According to PBEsol, RuAl2 [Fddd] (at 4 GPa) (remark: without LO-TO splitting) has a highest-frequency Γ mode without LO–TO splitting of 484 1/cm. According to HSE06, SnHgPb3S5 [R3m] has a calculated band gap of 0.75 eV.